compound, space group, system, theory, remark, result
CaEr3Ir7Si7, P4/nmm, -, r²SCAN, 4f moments left out, magnetic moment 0.00 μB per atom
Pd4Zn3Si, Im-3m, -, r²SCAN, -, volume 13.8 Å³ per atom
InSn₂Te₂I, Cmcm, -, r2SCAN+rVV10, -, calculated band gap 0.06 eV
Pd₂Sc₂₃Ga₇O₄₈, P1, -, HSE, -, calculated band gap 3.03 eV
ZnFe₃Ga₂₈N₃₂, P3m1, -, GGA-PBEsol, -, bulk modulus 185 GPa
Li₂Mg₂₂N₇F₂₅, Pmm2, -, HSE, -, calculated band gap 4.90 eV
scandium monoselenide(101̄0) surface, P6₃/mmc, -, r²SCAN, -, adsorption energy of whole NH3 in r2SCAN -1.08 eV
Al₅As₃S₃, Pmc2₁, -, r2SCAN+rVV10, -, bulk modulus 52 GPa
Mg₁₆Al₁₃, I4̄3m, -, r²SCAN, -, shear modulus 29 GPa; Young's modulus 75 GPa
Sc₉Ti₃N₁₃, R3, "V_N (q = 0) center, N-rich", r²SCAN, -, formation energy 2.72 eV
KSr₇Bi₃Te₃(31̄2̄1) surface, R3, -, r2SCAN+rVV10, -, surface energy 0.63 J/m²
Ti₆Sn₃C₄, P6̄m2, -, r²SCAN, -, bulk modulus 146 GPa
CuNi₂(PO₄)₂, P2₁/c, -, r2SCAN+U+rVV10, -, formation energy -1.90 eV per atom
Sr₂MnGe₃(PO₄)₆, P1, -, r2SCANh, -, calculated band gap 5.52 eV
Mn₈Sb₁₅AsO₃₃, Pm, -, r2SCAN+U, -, formation energy -1.64 eV per atom
Zr3Ni2Zn, P4/mmm, -, r²SCAN, -, volume 17.0 Å³ per atom
Rb5Ti4O6F9, P-3m1, -, HSE, -, calculated least direct gap 4.41 eV; calculated band gap with spin-orbit coupling 4.40 eV; density 4.29 g/cm³; energy above competing phases 50 meV/atom
NaMo₂O₄F₅, Ama2, -, HSE06+D3, -, calculated band gap 4.49 eV
BaYGaTaN₃, P2₁/m, -, r²SCAN, -, magnetic moment 0.00 μB per atom
CuMgBeAlS₄, I4̄, -, "r2SCAN, averaged at 300 K, over all directions", -, mean hole mass 3.82 mₑ
KPtBi, I4/mmm, -, r2SCAN+rVV10, -, magnetic moment 0.00 μB per atom
Fe₄CoGa₂(011̄8) surface, R3̄m, -, r²SCAN, -, work function 4.23 eV
AuAlF8, C2/m, -, r2SCAN+rVV10, -, density 4.71 g/cm³; energy above competing phases 19 meV/atom; cohesive energy 3.59 eV/atom
SrBi₂O₄(111̄) surface, C2/c, -, r2SCAN+U, -, surface energy 0.38 J/m²
BaIn₄O₇, Cmcm, -, HSE, -, calculated band gap 2.31 eV
AlNbN2, P63/mmc, -, HSE, -, calculated least direct gap 1.99 eV; calculated band gap with spin-orbit coupling 1.47 eV
CeSnGe(111) surface, Cmcm, -, r²SCAN, -, adsorption energy of whole H2 in r2SCAN -0.17 eV
SO3, I-42d, -, HSE, -, calculated band gap 7.64 eV
Ti2NbO6, P42/mnm, -, r2SCAN+U, -, magnetic moment 0.11 μB per atom
RbLa₂O₂(001) surface, I4/mmm, -, r2SCAN+rVV10, -, work function 1.63 eV
In₃Te₂Se(001) surface, I4/mmm, -, r2SCAN+rVV10, -, work function 4.40 eV
Cu₂ZnSiO₄, Pc, -, r2SCANh, -, magnetic moment 0.00 μB per atom